compound	space group	case	method	average volume per atom [A^3/atom]
HfTiC2	P4/mmm	-	PET-MAD-S 1.6 (machine-learned potential)	11.4
Ag$_5$CuIn$_2$	Pmm2	-	PBE	18.3
HfGeZr$_2$O$_8$	P1	1 + 1 superlattice	SevenNet-l3i5 (machine-learned potential)	11.6
Cs₂WBr₃Cl₃	R3m	(1+1) SL	PBE	35.1